Calculated properties

orthorhombic Li$_5$PS$_4$Cl$_2$ in #38, under uniaxial strain of -4.5% in the [010] direction, other dimensions fixed | DFT-PBEsol | mean NN distance: 2.201 Å | distance from phosphorus to the closest atom in its first coordination shell: 2.047 Å | maximum first-shell bond length around phosphorus: 2.052 Å
monoclinic ZrPd$_3$Ge$_2$Si$_2$ in #6, fixed ZrCo$_3$Ge$_2$Si$_2$ cell | DFT-PBEsol | mean NN distance: 2.405 Å | avg. 1NN shell distance (Pd site): 2.461 Å
anti-ThCr2Si2-type Gd$_2$BiO$_2$, under +3% shear between [001] and [100] | DFT-PBEsol | mean NN distance: 2.489 Å | distance from gadolinium to the closest atom in its first coordination shell: 2.240 Å | maximum first-shell bond length around gadolinium: 2.244 Å
HfPdNi2Si4 in Pm, +2.4% uniaxial strain along [001], other dimensions held | DFT-PBEsol | mean NN distance: 2.367 Å | distance from palladium to the closest atom in its first coordination shell: 2.483 Å | maximum first-shell bond length around palladium: 3.149 Å
CsSrH3 in Pm-3m, on the lattice of CsCaH3 | DFT-r2SCAN | mean NN distance: 2.495 Å | average distance from the Sr site to its 6 nearest neighbors: 2.304 Å
AgSn2Sb in R-3m, -1.5% biaxial strain in the (0001) plane, other dimensions held | DFT-r2SCAN | mean NN distance: 2.905 Å | distance from silver to the closest atom in its first coordination shell: 2.865 Å | maximum first-shell bond length around silver: 2.865 Å
tetragonal Cr$_2$Rh$_3$ in #139, under +4.5% shear between [110] and [001] | DFT-r2SCAN | mean NN distance: 2.509 Å | distance from rhodium to the closest atom in its first coordination shell: 2.497 Å | maximum first-shell bond length around rhodium: 2.920 Å
Pt5Ti2Al7 in Cmmm, on the lattice of Pt5Cu2Al7 | DFT-r2SCAN | mean NN distance: 2.623 Å | average distance from the Ti site to its 12 nearest neighbors: 2.736 Å
trigonal VTeSe in #164, fixed SnTeSe cell | rev-vdW-DF2 | mean NN distance: 2.684 Å | average distance from the V site to its 6 nearest neighbors: 2.710 Å
15R-silicon carbide, under uniaxial strain of +1.6% in the [1-100] direction, other dimensions fixed | DFT-r2SCAN | mean NN distance: 1.892 Å | distance from carbon to the closest atom in its first coordination shell: 1.891 Å | maximum first-shell bond length around carbon: 1.905 Å
hexagonal Mn$_4$NiC$_2$As in #187, ε$_{biax}$ = +1.6% in the (11-20) plane, all other strains zero | DFT-PBEsol | mean NN distance: 2.104 Å | distance from carbon to the closest atom in its first coordination shell: 1.947 Å | maximum first-shell bond length around carbon: 1.997 Å
Li2Al in Cmcm, on the lattice of Ti2Al | DFT-PBEsol (remark: doubtful: a control may not isolate what it is meant to, or may not be quite as described) | mean NN distance: 2.753 Å | average distance from the Li site to its 12 nearest neighbors: 2.858 Å